First-principles data

MoVB<sub>4</sub> [Immm] by GGA-PBEsol => average DOS within approximately ±0.2 eV of the Fermi level 0.447 states/eV per atom, G<sub>H</sub> 203.2 GPa, E<sub>Hill</sub> 500.9 GPa, direction-averaged Drude plasma frequency 6.485 eV, directionally averaged resistivity–mean free path product 6.616 10⁻¹⁶ Ω m², VRH Poisson's ratio 0.232
NbNiGe [P4/nmm] by rSCAN => average DOS within approximately ±0.2 eV of the Fermi level 0.812 states/eV per atom
La4SnGe3 [Cm], -3% biaxial strain in the (010) plane, other dimensions held by WC => average DOS within approximately ±0.2 eV of the Fermi level 0.892 states/eV per atom
AgZr2Al [P4/mmm], on the lattice of MgZr2Al by HSE => average DOS within approximately ±0.2 eV of the Fermi level 0.747 states/eV per atom, average electron speed at the Fermi level 5.226 10⁵ m/s